Relaxed structures from a DFT study of W substituting for Ti at the coincidence interface of C54 TiSi2(001) with bcc Ta(110)

They can include metastable forms and reference structures, such as a clean host or a free molecule. Learned potentials proposed many of the starting structures, and made any amorphous part.

A periodic cell (Si72Ta60Ti35W), relaxed in r2SCAN with the first 33 atoms held:
168
Lattice="7.1153 4.1324 0 -7.2 12.3972 0 -0.6965 -0.1469 22.2986" pbc="T T T"
Ta 2.035 4.507 18.835
Ta 0.564 1.54 19.219
Ta -2.115 6.433 19.221
Ta 0.659 7.025 19.24
Ta 3.507 7.469 19.218
Ta -0.79 9.544 19.167
Ta -2.353 11.867 19.162
Ta -3.794 14.383 19.241
Ta -1.022 14.981 19.207
Ta -0.773 4.052 19.287
Ta 4.842 4.965 19.277
Ta -3.633 8.828 19.296
Ta 0.491 12.584 19.294
Ta 2.095 10.055 19.424
Ta -5.242 11.346 19.424
Si 4.44 3.232 21.324
Si -0.367 5.791 21.334
Si -2.848 10.268 21.32
Si -0.292 11.151 21.319
Si 2.057 1.671 21.457
Si -0.278 2.968 21.527
Ti 2.036 4.512 21.451
Si 4.355 6.055 21.519
Si -3.042 7.256 21.472
Si 2.013 7.353 21.452
Si -0.079 14.169 21.454
Ti -0.282 0.277 21.595
Ti -2.762 4.611 21.595
Ti -0.439 8.493 21.567
Ti -2.695 12.928 21.564
Ti -5.122 8.642 21.68
Si 1.973 9.988 21.915
Si -5.097 11.433 21.916
Si 3.975 3.993 1.301
Si 1.482 5.318 1.293
Ti -0.864 6.703 1.335
Si -0.803 12.268 1.348
Ti -0.877 15.012 1.31
Ti 1.569 2.57 1.393
Si -0.779 3.962 1.385
Si 6.234 5.362 1.367
Ti 3.884 6.744 1.393
Si 1.53 8.111 1.374
Si -0.931 9.445 1.368
Si -3.275 13.605 1.375
Si -3.21 8.119 1.486
Si 3.9 9.453 1.519
Ti -3.163 10.84 1.534
Ti 1.424 10.874 1.517
Si -5.637 12.264 1.518
Si 1.461 13.595 1.467
Ti -0.848 2.589 3.549
Ti 3.909 2.607 3.513
Si 1.574 4 3.495
Si 6.32 3.99 3.496
Si -0.899 5.322 3.532
Si 3.85 5.312 3.49
Ti 1.515 6.702 3.487
Si -0.835 8.123 3.517
Ti -0.862 10.87 3.53
Si -0.91 13.611 3.476
Si 1.502 1.228 3.583
Ti -3.219 6.715 3.609
Si 3.929 8.102 3.591
Si -3.256 9.446 3.637
Si 1.484 9.425 3.564
Ti -5.612 10.855 3.591
Si -3.224 12.284 3.58
Si 1.559 12.26 3.587
Ti 0.337 4.618 5.648
Ti 5.074 4.666 5.631
Si 2.728 6.049 5.631
Si 0.307 7.418 5.609
Si -6.885 11.576 5.639
Ti 0.298 12.94 5.64
Si -2.046 14.296 5.609
Si 0.368 1.922 5.715
Si 2.668 3.246 5.662
Si -2.092 3.261 5.721
Si -4.447 7.413 5.687
Ti 2.694 8.786 5.718
Si -4.388 10.197 5.71
Si 0.36 10.21 5.659
Si -2.117 11.497 5.709
Ti -4.462 12.913 5.69
Si -1.982 6.027 5.788
Ti -2.025 8.774 5.766
Si 0.266 6.073 7.622
Si 5.109 3.234 7.663
Si 0.27 14.342 7.685
Si 2.764 1.899 7.835
Ti 2.549 4.673 7.793
Si 5.062 6.022 7.807
Si 2.566 7.322 7.835
Ti -4.284 8.781 7.807
Ti 0.367 8.864 7.773
Si 2.748 10.254 7.81
Si -4.443 11.552 7.85
Si 0.315 11.576 7.795
W -2.081 12.956 7.826
Ti 0.351 0.506 7.868
Si 0.198 3.251 7.911
Si -1.929 10.215 7.901
Ti -2.149 4.628 8.004
Si -1.984 7.319 8.032
Si 3.965 3.858 9.59
Si -5.677 9.56 9.619
Ti 0.629 7.044 9.846
Si 2.729 8.799 9.826
Ti 1.451 2.297 9.948
Ti 1.532 11.037 9.939
Ti -3.159 11.062 9.943
Ti -0.893 14.991 9.851
Ti 3.819 6.523 9.968
Si -0.7 12.38 10.043
Si 6.062 5.205 10.094
Si -5.644 12.027 10.137
Si -3.214 13.755 10.11
Si -0.881 3.869 10.217
Si -0.672 9.456 10.193
Si -1.9 6.223 10.297
Si -3.521 8.563 10.368
Si 1.862 4.767 10.453
Ta 4.173 3.57 12.088
Ta 1.322 8.591 12.149
Ta -5.818 9.858 12.117
Ta -2.931 4.816 12.194
Ta -1.462 7.896 12.245
Ta -1.474 2.41 12.296
Ta -0.11 5.5 12.252
Ta -0.181 10.998 12.258
Ta -7.246 12.35 12.293
Ta -4.423 12.89 12.252
Ta -1.616 13.449 12.277
Ta -4.358 7.283 12.398
Ta -2.987 10.286 12.434
Ta 1.345 3.079 12.471
Ta 2.723 6.112 12.46
Ta 0.613 1.419 14.639
Ta -0.795 3.966 14.611
Ta 2.067 4.51 14.621
Ta 4.894 5.044 14.572
Ta -2.223 6.419 14.593
Ta 0.615 7.034 14.572
Ta 3.509 7.6 14.621
Ta -3.721 8.89 14.648
Ta -0.836 9.468 14.611
Ta 1.985 10.009 14.63
Ta -5.162 11.345 14.592
Ta -2.304 11.945 14.624
Ta 0.563 12.487 14.593
Ta -3.717 14.403 14.56
Ta -0.894 14.958 14.596
Ta -1.507 2.432 16.924
Ta 1.304 2.925 16.861
Ta 4.188 3.513 16.869
Ta -2.923 4.937 16.909
Ta -0.105 5.501 16.883
Ta 2.799 6.085 16.852
Ta -1.517 7.947 16.893
Ta 1.331 8.564 16.92
Ta -3.026 10.405 16.909
Ta -0.129 11.005 16.912
Ta -7.305 12.33 16.896
Ta -4.467 12.842 16.921
Ta -1.614 13.451 16.877
Ta -4.408 7.394 16.963
Ta -5.855 9.869 16.953

A periodic cell (Si72Ta60Ti35W), relaxed in r2SCAN with the first 33 atoms held:
168
Lattice="7.1153 4.1324 0 -7.2 12.3972 0 -0.6965 -0.1469 22.2986" pbc="T T T"
Ta 2.035 4.507 18.835
Ta 0.564 1.54 19.219
Ta -2.115 6.433 19.221
Ta 0.659 7.025 19.24
Ta 3.507 7.469 19.218
Ta -0.79 9.544 19.167
Ta -2.353 11.867 19.162
Ta -3.794 14.383 19.241
Ta -1.022 14.981 19.207
Ta -0.773 4.052 19.287
Ta 4.842 4.965 19.277
Ta -3.633 8.828 19.296
Ta 0.491 12.584 19.294
Ta 2.095 10.055 19.424
Ta -5.242 11.346 19.424
Si 4.44 3.232 21.324
Si -0.367 5.791 21.334
Si -2.848 10.268 21.32
Si -0.292 11.151 21.319
Si 2.057 1.671 21.457
Si -0.278 2.968 21.527
Ti 2.036 4.512 21.451
Si 4.355 6.055 21.519
Si -3.042 7.256 21.472
Si 2.013 7.353 21.452
Si -0.079 14.169 21.454
Ti -0.282 0.277 21.595
Ti -2.762 4.611 21.595
Ti -0.439 8.493 21.567
Ti -2.695 12.928 21.564
Ti -5.122 8.642 21.68
Si 1.973 9.988 21.915
Si -5.097 11.433 21.916
Si 3.968 3.992 1.307
Si 1.475 5.315 1.301
Ti -0.871 6.697 1.335
Ti -0.882 15.012 1.311
Ti 1.564 2.573 1.405
Si -0.783 3.956 1.388
Si 6.227 5.357 1.37
Ti 3.877 6.738 1.393
Si 1.522 8.104 1.376
Si -0.94 9.436 1.368
Si -0.813 12.27 1.357
Si -3.279 13.605 1.381
Si -3.216 8.118 1.482
Si 3.896 9.445 1.514
Ti -3.168 10.839 1.533
Ti 1.415 10.872 1.513
Si -5.641 12.267 1.519
Si 1.457 13.594 1.464
Ti 3.894 2.611 3.522
Si 1.547 4.005 3.529
Si 6.31 3.985 3.499
Si -0.907 5.308 3.538
Si 3.829 5.312 3.496
Ti 1.499 6.703 3.502
Si -0.841 8.11 3.524
Ti -0.885 10.862 3.529
Si -0.927 13.615 3.483
Si 1.492 1.226 3.594
Ti -0.866 2.584 3.552
Ti -3.243 6.709 3.591
Si 3.911 8.099 3.585
Si -3.276 9.444 3.63
Si 1.458 9.422 3.559
Ti -5.626 10.855 3.594
Si -3.236 12.278 3.587
Si 1.528 12.258 3.581
Ti 5.069 4.667 5.626
Ti 0.288 12.933 5.645
Si -2.077 14.263 5.616
Si 0.357 1.932 5.719
Si 2.659 3.262 5.678
Ti 0.313 4.655 5.725
Si -2.003 6.023 5.732
Si 2.707 6.049 5.653
Si -4.471 7.412 5.663
Si 0.279 7.376 5.654
Si 5.007 7.387 5.711
Ti 2.66 8.774 5.704
Si -4.399 10.202 5.713
Si 0.331 10.193 5.655
Si -2.11 11.516 5.715
Si -6.889 11.58 5.651
Ti -4.474 12.925 5.708
Ti -2.044 8.757 5.753
Si 5.135 3.22 7.651
Si 0.285 14.342 7.692
Ti 2.515 4.683 7.813
Si 5.051 6.009 7.801
Si 0.148 6.113 7.801
Si 2.601 7.339 7.818
Ti -4.311 8.778 7.786
Ti 0.377 8.842 7.779
Si 2.703 10.247 7.794
Si 0.309 11.568 7.796
Ti 0.342 0.514 7.874
Si 2.737 1.919 7.853
Si 0.189 3.248 7.912
Si -2.206 7.271 7.902
Si -1.922 10.193 7.896
Si -4.466 11.546 7.874
Ti -2.079 12.94 7.864
Ti -2.188 4.607 7.957
Si 3.972 3.847 9.565
Si -5.649 9.576 9.62
Si 2.881 8.9 9.85
W 0.992 7.083 9.911
Ti 1.55 11.062 9.941
Ti -0.909 14.972 9.862
Ti 1.395 2.318 9.965
Si -1.416 6.21 10.018
Ti 3.829 6.553 9.963
Ti -3.124 11.061 9.969
Si 6.053 5.182 10.105
Si -5.649 12.028 10.138
Si -0.654 12.364 10.072
Si -3.272 13.762 10.142
Si -0.947 3.775 10.157
Si -0.501 9.353 10.187
Si -3.485 8.524 10.337
Si 1.912 4.766 10.47
Ta 4.217 3.586 12.074
Ta -2.808 4.882 12.127
Ta -5.861 9.812 12.112
Ta -0.022 5.494 12.224
Ta -1.432 7.854 12.166
Ta 1.408 8.586 12.188
Ta -0.18 10.951 12.245
Ta -1.428 2.425 12.303
Ta -7.237 12.338 12.296
Ta -4.426 12.852 12.271
Ta -1.636 13.412 12.287
Ta -4.363 7.29 12.405
Ta 1.405 3.079 12.492
Ta 2.808 6.126 12.475
Ta -3.005 10.24 12.455
Ta 0.629 1.409 14.647
Ta -0.757 3.976 14.6
Ta 2.096 4.513 14.627
Ta 4.924 5.048 14.573
Ta -2.183 6.428 14.552
Ta 0.653 7.025 14.567
Ta 3.55 7.617 14.619
Ta -3.709 8.877 14.648
Ta -0.819 9.444 14.593
Ta 2.015 10.003 14.635
Ta -5.159 11.325 14.601
Ta -2.296 11.923 14.63
Ta 0.565 12.467 14.59
Ta -3.703 14.391 14.568
Ta -0.888 14.942 14.592
Ta -1.494 2.437 16.923
Ta 1.318 2.922 16.863
Ta 4.198 3.511 16.872
Ta -2.903 4.945 16.899
Ta -0.085 5.501 16.881
Ta 2.819 6.088 16.855
Ta -1.502 7.941 16.883
Ta 1.348 8.563 16.916
Ta -3.018 10.397 16.911
Ta -0.124 10.996 16.91
Ta -7.301 12.325 16.896
Ta -4.463 12.835 16.925
Ta -1.61 13.444 16.877
Ta -4.398 7.39 16.965
Ta -5.855 9.86 16.955

A slab (Si72Ta60Ti35W), relaxed in r2SCAN with the first 33 atoms held:
168
Lattice="7.1153 4.1324 0 -7.2 12.3972 0 0 0 33.49" pbc="T T F"
Ta 2.035 4.507 12.971
Ta -0.79 9.544 13.303
Ta -2.353 11.867 13.297
Ta -1.022 14.981 13.343
Ta 0.564 1.54 13.354
Ta 3.406 1.986 13.377
Ta -0.773 4.052 13.422
Ta 4.842 4.965 13.412
Ta -2.115 6.433 13.356
Ta 0.659 7.025 13.376
Ta 3.507 7.469 13.354
Ta -3.633 8.828 13.431
Ta 0.491 12.584 13.43
Ta 2.095 10.055 13.56
Ta -5.242 11.346 13.56
Si 4.44 3.232 15.46
Si -0.367 5.791 15.47
Si -2.848 10.268 15.456
Si -0.292 11.151 15.455
Si 2.057 1.671 15.593
Ti 2.036 4.512 15.587
Si -3.042 7.256 15.608
Si 2.013 7.353 15.588
Si -0.079 14.169 15.589
Si -0.278 2.968 15.663
Ti 6.833 4.409 15.73
Si 4.355 6.055 15.655
Ti -0.439 8.493 15.702
Ti 4.353 8.743 15.731
Ti -2.695 12.928 15.699
Ti 1.993 12.774 15.815
Si 1.973 9.988 16.05
Si -5.097 11.433 16.051
Ta 1.314 2.972 6.508
Ta 4.163 3.527 6.512
Ta -0.099 5.486 6.513
Ta 2.75 6.041 6.508
Ta 5.589 6.573 6.518
Ta -1.557 7.955 6.532
Ta 1.311 8.522 6.531
Ta 4.16 9.089 6.517
Ta -2.995 10.424 6.543
Ta -0.142 10.983 6.543
Ta 2.704 11.539 6.54
Ta -4.448 12.886 6.53
Ta -1.579 13.453 6.53
Ta 1.274 14.002 6.538
Ta -0.181 16.454 6.515
Ta 0.605 1.457 8.72
Ta -0.818 3.963 8.709
Ta 2.032 4.506 8.686
Ta 4.882 5.051 8.708
Ta -2.239 6.445 8.747
Ta 0.606 7.007 8.72
Ta 3.459 7.557 8.721
Ta -0.834 9.474 8.749
Ta -2.303 11.934 8.747
Ta -3.742 14.402 8.718
Ta -0.898 14.964 8.743
Ta -3.698 8.911 8.771
Ta 2.022 10.036 8.767
Ta -5.159 11.373 8.764
Ta 0.56 12.497 8.77
Ta 1.278 2.922 10.995
Ta 4.162 3.523 11.012
Ta 6.998 4.079 11.044
Ta -0.097 5.489 11.016
Ta 2.787 6.09 10.993
Ta 5.591 6.574 11.049
Ta -1.533 7.944 11.042
Ta 4.182 9.068 11.049
Ta -1.605 13.462 11.037
Ta 1.332 8.558 11.07
Ta -3.012 10.413 11.061
Ta -0.126 10.993 11.062
Ta 2.705 11.528 11.111
Ta -4.469 12.851 11.069
Ta 1.272 14.013 11.108
Si 3.286 3.856 17.743
Si 0.789 5.181 17.748
Ti -1.567 14.869 17.749
Ti 0.882 2.438 17.831
Si -1.464 3.82 17.818
Si 5.544 5.219 17.806
Ti -1.559 6.55 17.766
Ti 3.196 6.596 17.834
Si 0.84 7.951 17.821
Si -1.628 9.278 17.811
Si -1.504 12.121 17.786
Si -3.966 13.469 17.808
Si -3.901 7.964 17.903
Si -6.333 12.128 17.942
Si 0.769 13.447 17.892
Si 3.2 9.297 17.953
Ti -3.857 10.691 17.952
Ti 0.723 10.718 17.952
Ti 3.221 2.47 19.95
Si 5.644 3.856 19.938
Si -1.609 13.465 19.918
Si 0.827 1.087 20.001
Si 0.893 3.867 19.961
Si -1.58 5.169 19.965
Si 3.171 5.168 19.955
Ti 0.838 6.559 19.977
Ti 5.586 6.583 19.981
Si -1.498 7.949 19.955
Si 3.246 7.952 20.029
Si -3.962 9.297 20.031
Si 0.788 9.274 20.009
Ti -1.555 10.708 19.963
Ti 3.197 10.703 20.025
Si -3.919 12.147 19.988
Si 0.842 12.113 20.017
Ti 0.809 14.843 20
Si -0.292 1.801 22.098
Si 2.017 3.146 22.134
Ti -0.336 4.525 22.132
Ti 4.429 4.522 22.094
Si -2.669 5.89 22.146
Si 2.074 5.901 22.145
Si -0.39 7.233 22.148
Ti -2.731 8.625 22.121
Ti 2.002 8.632 22.147
Si -5.089 10.035 22.108
Si -0.354 10.021 22.129
Si -2.814 11.341 22.079
Si 1.947 11.388 22.095
Ti -5.139 12.783 22.108
Ti -0.404 12.787 22.087
Si -2.716 14.216 22.051
Si -0.438 15.516 22.071
Si 4.37 7.255 22.155
W -2.754 12.797 24.147
Si 4.411 3.104 24.21
Ti 6.852 4.487 24.194
Si -2.967 7.263 24.215
Si 2.028 10.094 24.239
Si -0.429 11.415 24.229
Ti 1.96 12.775 24.226
Si -0.342 14.164 24.216
Si 2.135 1.756 24.267
Si -0.284 3.123 24.264
Si -0.27 5.885 24.283
Si 4.493 5.876 24.252
Si 2.002 7.246 24.297
Ti -0.312 8.665 24.309
Si -2.736 10.016 24.259
Si -5.132 11.392 24.257
Ti 2.046 4.535 24.372
Ti 4.361 8.625 24.377
Si -1.858 6.438 26.078
Si 2.393 8.843 26.279
Si -1.629 12.133 26.348
Ti -1.53 14.804 26.344
Ti 0.903 2.305 26.399
Si -1.39 3.437 26.382
Si 3.429 3.69 26.438
Si 5.682 5.041 26.389
Ti 3.327 6.449 26.397
Ti 0.57 6.976 26.415
Si -1.642 9.52 26.414
Ti -3.945 10.684 26.394
Ti 0.72 10.754 26.362
Si -6.316 12.01 26.369
Si -3.831 13.385 26.4
Si 0.785 13.48 26.397
Si -4.22 8.081 26.584
Si 1.466 4.699 27.09

A slab (Si72Ta60Ti35W), relaxed in r2SCAN with the first 33 atoms held:
168
Lattice="7.1153 4.1324 0 -7.2 12.3972 0 0 0 33.49" pbc="T T F"
Ta 2.035 4.507 12.971
Ta -0.79 9.544 13.303
Ta -2.353 11.867 13.297
Ta -1.022 14.981 13.343
Ta 0.564 1.54 13.354
Ta 3.406 1.986 13.377
Ta -0.773 4.052 13.422
Ta 4.842 4.965 13.412
Ta -2.115 6.433 13.356
Ta 0.659 7.025 13.376
Ta 3.507 7.469 13.354
Ta -3.633 8.828 13.431
Ta 0.491 12.584 13.43
Ta 2.095 10.055 13.56
Ta -5.242 11.346 13.56
Si 4.44 3.232 15.46
Si -0.367 5.791 15.47
Si -2.848 10.268 15.456
Si -0.292 11.151 15.455
Si 2.057 1.671 15.593
Ti 2.036 4.512 15.587
Si -3.042 7.256 15.608
Si 2.013 7.353 15.588
Si -0.079 14.169 15.589
Si -0.278 2.968 15.663
Ti 6.833 4.409 15.73
Si 4.355 6.055 15.655
Ti -0.439 8.493 15.702
Ti 4.353 8.743 15.731
Ti -2.695 12.928 15.699
Ti 1.993 12.774 15.815
Si 1.973 9.988 16.05
Si -5.097 11.433 16.051
Ta 1.314 2.972 6.508
Ta 4.163 3.527 6.512
Ta -0.099 5.486 6.513
Ta 2.75 6.041 6.508
Ta 5.589 6.573 6.518
Ta -1.557 7.955 6.532
Ta 1.311 8.522 6.531
Ta 4.16 9.088 6.517
Ta -2.995 10.424 6.543
Ta -0.142 10.983 6.543
Ta 2.704 11.539 6.54
Ta -4.448 12.887 6.529
Ta -1.579 13.453 6.53
Ta 1.274 14.001 6.538
Ta -0.18 16.454 6.515
Ta 0.605 1.457 8.72
Ta -0.818 3.963 8.709
Ta 2.032 4.507 8.686
Ta 4.882 5.051 8.708
Ta -2.239 6.445 8.747
Ta 0.606 7.007 8.72
Ta 3.459 7.557 8.721
Ta -0.834 9.474 8.749
Ta -2.303 11.934 8.747
Ta -3.742 14.402 8.718
Ta -0.898 14.964 8.743
Ta -3.698 8.911 8.771
Ta 2.022 10.036 8.767
Ta -5.159 11.373 8.764
Ta 0.56 12.497 8.77
Ta 1.278 2.922 10.995
Ta 4.162 3.522 11.012
Ta 6.998 4.079 11.043
Ta -0.098 5.489 11.017
Ta 2.787 6.09 10.993
Ta 5.591 6.574 11.049
Ta -1.533 7.944 11.043
Ta 4.183 9.068 11.049
Ta -1.605 13.463 11.037
Ta 1.332 8.558 11.07
Ta -3.012 10.414 11.061
Ta -0.126 10.993 11.063
Ta 2.705 11.528 11.111
Ta -4.469 12.851 11.068
Ta 1.272 14.013 11.108
Si 3.286 3.857 17.741
Si 0.79 5.178 17.745
Ti -1.569 14.871 17.749
Ti 0.883 2.437 17.837
Si -1.463 3.815 17.819
Si 5.543 5.215 17.812
Ti -1.558 6.548 17.758
Ti 3.198 6.596 17.834
Si 0.84 7.949 17.814
Si -1.629 9.279 17.802
Si -1.505 12.126 17.789
Si -3.966 13.468 17.809
Si -3.9 7.963 17.9
Ti -3.856 10.691 17.95
Si -6.333 12.127 17.948
Si 0.769 13.453 17.891
Si 3.201 9.299 17.954
Ti 0.723 10.721 17.953
Ti 3.225 2.473 19.949
Si 5.644 3.849 19.942
Si -1.494 7.945 19.939
Ti -1.559 10.704 19.948
Si -1.618 13.469 19.921
Si 0.832 1.084 20.012
Si 0.892 3.868 19.967
Si -1.579 5.168 19.96
Si 3.172 5.169 19.954
Ti 0.841 6.558 19.969
Ti 5.587 6.581 19.989
Si 3.248 7.951 20.028
Si -3.963 9.297 20.025
Si 0.788 9.268 20.001
Ti 3.198 10.706 20.026
Si -3.917 12.144 19.988
Si 0.832 12.121 20.016
Ti 0.804 14.84 20.015
Si -0.291 1.793 22.114
Si 2.01 3.146 22.131
Ti -0.344 4.529 22.138
Ti 4.427 4.524 22.096
Si -2.675 5.884 22.137
Si 2.07 5.904 22.142
Si -0.388 7.226 22.132
Ti -2.732 8.627 22.1
Ti 2.003 8.632 22.14
Si -0.348 10.021 22.102
Si -5.065 10.059 22.118
Si -2.79 11.367 22.063
Si 1.915 11.351 22.093
Ti -5.136 12.78 22.119
Ti -0.402 12.774 22.094
Si -2.741 14.188 22.054
Si -0.432 15.518 22.095
Si 4.369 7.261 22.161
Si 4.388 3.1 24.214
Ti 6.85 4.486 24.223
Si -2.953 7.265 24.175
Si -2.731 10.004 24.249
Si 2.02 10.068 24.237
Si -0.413 11.411 24.235
Ti -2.736 12.776 24.169
W 1.978 12.757 24.202
Si -0.336 14.165 24.219
Si 2.143 1.759 24.276
Si -0.271 3.123 24.262
Si -0.279 5.895 24.291
Si 4.469 5.875 24.252
Si 1.999 7.254 24.292
Ti -0.322 8.664 24.278
Si -5.124 11.385 24.26
Ti 2.035 4.538 24.363
Ti 4.361 8.639 24.39
Si -1.883 6.545 26.085
Si 2.413 8.859 26.297
Ti -1.535 14.802 26.342
Ti 0.882 2.276 26.403
Si -1.402 3.381 26.369
Si 3.395 3.703 26.444
Si 5.615 5.028 26.389
Ti 3.295 6.45 26.393
Ti 0.558 7.018 26.409
Si -1.647 9.369 26.391
Ti -3.902 10.675 26.387
Ti 0.72 10.732 26.366
Si -6.281 11.942 26.367
Si -1.574 12.135 26.35
Si -3.828 13.399 26.389
Si 0.803 13.466 26.397
Si -4.222 8.08 26.586
Si 1.404 4.699 27.055

A slab (Si72Ta60Ti35W), relaxed in r2SCAN with the first 33 atoms held:
168
Lattice="7.1153 4.1324 0 -7.2 12.3972 0 0 0 33.49" pbc="T T F"
Ta 2.035 4.507 12.971
Ta -0.79 9.544 13.303
Ta -2.353 11.867 13.297
Ta -1.022 14.981 13.343
Ta 0.564 1.54 13.354
Ta 3.406 1.986 13.377
Ta -0.773 4.052 13.422
Ta 4.842 4.965 13.412
Ta -2.115 6.433 13.356
Ta 0.659 7.025 13.376
Ta 3.507 7.469 13.354
Ta -3.633 8.828 13.431
Ta 0.491 12.584 13.43
Ta 2.095 10.055 13.56
Ta -5.242 11.346 13.56
Si 4.44 3.232 15.46
Si -0.367 5.791 15.47
Si -2.848 10.268 15.456
Si -0.292 11.151 15.455
Si 2.057 1.671 15.593
Ti 2.036 4.512 15.587
Si -3.042 7.256 15.608
Si 2.013 7.353 15.588
Si -0.079 14.169 15.589
Si -0.278 2.968 15.663
Ti 6.833 4.409 15.73
Si 4.355 6.055 15.655
Ti -0.439 8.493 15.702
Ti 4.353 8.743 15.731
Ti -2.695 12.928 15.699
Ti 1.993 12.774 15.815
Si 1.973 9.988 16.05
Si -5.097 11.433 16.051
Ta 1.314 2.972 6.507
Ta 4.163 3.527 6.511
Ta -0.099 5.486 6.513
Ta 2.75 6.041 6.508
Ta 5.59 6.573 6.518
Ta -1.557 7.955 6.532
Ta 1.312 8.522 6.531
Ta 4.16 9.089 6.517
Ta -2.995 10.424 6.543
Ta -0.142 10.983 6.543
Ta 2.704 11.539 6.54
Ta -4.447 12.887 6.529
Ta -1.579 13.453 6.53
Ta 1.275 14.002 6.538
Ta -0.18 16.454 6.515
Ta 0.606 1.456 8.72
Ta -0.817 3.963 8.709
Ta 2.033 4.506 8.686
Ta 4.882 5.051 8.707
Ta -2.239 6.445 8.747
Ta 0.606 7.007 8.72
Ta 3.459 7.557 8.721
Ta -0.834 9.474 8.749
Ta -2.303 11.934 8.747
Ta -3.742 14.402 8.717
Ta -0.898 14.964 8.743
Ta -3.698 8.911 8.771
Ta 2.022 10.036 8.766
Ta -5.159 11.373 8.764
Ta 0.561 12.497 8.77
Ta 1.278 2.923 10.995
Ta 4.162 3.523 11.012
Ta 6.998 4.079 11.043
Ta -0.098 5.489 11.017
Ta 2.788 6.09 10.993
Ta 5.591 6.574 11.049
Ta -1.533 7.944 11.043
Ta 4.183 9.068 11.049
Ta -1.605 13.463 11.036
Ta 1.332 8.558 11.071
Ta -3.013 10.414 11.061
Ta -0.126 10.994 11.063
Ta 2.705 11.528 11.111
Ta -4.468 12.851 11.068
Ta 1.272 14.013 11.108
Si 3.283 3.849 17.744
Si 0.789 5.172 17.74
Ti 0.877 2.431 17.838
Si -1.468 3.813 17.815
Si 5.54 5.208 17.81
Ti -1.559 6.552 17.763
Ti 3.194 6.592 17.825
Si 0.837 7.953 17.805
Si -1.626 9.293 17.797
Si -1.498 12.135 17.795
Si -3.97 13.467 17.817
Ti -1.57 14.869 17.756
Si -3.901 7.975 17.905
Si 3.207 9.302 17.945
Ti 0.73 10.731 17.95
Si 0.769 13.454 17.9
Ti -3.853 10.697 17.957
Si -6.331 12.122 17.951
Si 3.167 5.167 19.942
Ti 0.842 6.56 19.943
Si -1.512 7.962 19.934
Si -1.617 13.471 19.943
Si 0.827 1.083 20.018
Ti 3.229 2.468 19.963
Si 5.647 3.846 19.952
Si 0.882 3.865 19.964
Si -1.579 5.164 19.962
Ti 5.589 6.573 19.977
Si 3.25 7.947 20.005
Si -3.961 9.304 20.042
Si 0.798 9.269 19.977
Ti -1.568 10.716 19.955
Ti 3.194 10.705 20.013
Si -3.912 12.139 20.008
Si 0.849 12.118 20.028
Ti 0.807 14.843 20.03
Si -0.311 10.078 22.047
Si -0.309 1.768 22.126
Si 1.992 3.141 22.112
Ti -0.35 4.526 22.143
Ti 4.394 4.504 22.091
Si -2.672 5.907 22.127
Si 2.055 5.917 22.121
Si -0.406 7.203 22.076
Si 4.366 7.242 22.114
Ti -2.71 8.623 22.133
Ti 2.006 8.641 22.112
Si -5.076 10.033 22.131
Si -2.776 11.397 22.119
Si 1.981 11.389 22.113
Ti -5.147 12.777 22.124
Ti -0.38 12.799 22.109
Si -2.74 14.173 22.099
Si -0.452 15.516 22.118
W -0.343 8.696 24.118
Si 2.045 1.779 24.244
Si 4.351 3.128 24.241
Si 4.405 5.879 24.229
Si 2.039 10.031 24.247
Si -0.353 11.374 24.218
Ti 2.054 12.761 24.25
Si -0.393 3.109 24.262
Ti 1.978 4.527 24.308
Ti 6.802 4.473 24.278
Si -0.343 5.982 24.272
Si -2.788 7.248 24.312
Si 1.977 7.298 24.284
Ti 4.361 8.622 24.296
Si -2.642 10.021 24.268
Si -5.114 11.378 24.261
Ti -2.737 12.796 24.285
Si -0.304 14.154 24.256
Si -1.859 6.03 26.235
Si 5.43 5.086 26.332
Si -1.399 11.981 26.312
Ti -1.595 14.766 26.322
Ti 0.759 2.353 26.386
Si -1.55 3.538 26.391
Ti 3.164 6.418 26.381
Ti 0.391 7.388 26.355
Si 2.669 8.922 26.357
Si -1.46 9.355 26.412
Ti -3.821 10.69 26.358
Ti 0.865 10.735 26.403
Si -6.188 11.936 26.379
Si -4.125 13.498 26.36
Si 0.835 13.463 26.421
Si 3.24 3.692 26.452
Si -4.115 8.113 26.594
Si 1.211 4.805 26.913
